Calculated properties

crystal, space group, system, functional, ΔHf [eV/atom]
CdFeMg2O24Sb8, "Pmmm, #47", -, r²SCAN+U, -1.84
Ag2S3Zr, "Cmc2_1, #36", ISPIN = 1, r²SCAN+rVV10, -0.94